Q: What does harmonic transition-state theory on optB88-vdW//rev-vdW-DF2 give for the reaction Ti(CH₃CH(CH₃)O)* → Ti* + CH₃CH(CH₃)O* on N/Ti-terminated TiN(100) (remark: the same calculation in rev-vdW-DF2 missed its lab check on barriers)?
A: The log10 of the forward rate coefficient in s⁻¹ at 200 °C is -2.2, the log10 of the forward rate coefficient in s⁻¹ at 300 °C is 0.3, the log10 of the forward rate coefficient in s⁻¹ at 400 °C is 2.1 and the 300 °C reverse rate constant per site at unit coverages, log10(k/s⁻¹) is 10.6.

Q: What does RPBE at r2SCAN's lattice give for Al on Si's site next to C on Si's site in 4H-SiC [P63mc] (4H polytype, charge -1, C1 symmetry, local vibrational mode: the 3rd highest of 3, mostly of atoms other than the defect's C, in a phonon gap) (remark: its lab check passed, but had no case like this)?
A: The harmonic vibrational frequency is 680 cm-1.

Q: What does scalar-relativistic r2SCAN give for an isolated Mg⁰–Ge⁰ atom pair (lowest-energy electronic state found)?
A: The E_HOMO at R = 1.1 Å is -5.17 eV, the E_HOMO at R = 1.2 Å is -4.98 eV, the E_HOMO at R = 1.3 Å is -4.78 eV, the E_HOMO at R = 1.4 Å is -4.58 eV, the E_HOMO at R = 1.5 Å is -4.77 eV and the E_HOMO at R = 1.6 Å is -4.82 eV.

Task: estimate the rev-vdW-DF2 result for the Ir(cyclo[CCHCHCHCH])(C₂H₄)₂ surface species on (211)-oriented iridium.
Answer: net charge of the adsorbed species by Bader analysis -0.32 e, adsorbate-induced work function change, one adsorbate per 1.82 nm² -0.79 eV and highest harmonic wavenumber of the adsorbate 3107 cm-1